Calculated properties

DFT (PBE) gives Rh2FeMn [Fm-3m] (remark: doubtful: it includes the strain energy of another functional's geometry) an E_mix (ref. FeRh and MnRh, both Pm-3m) of 9.456 meV per atom.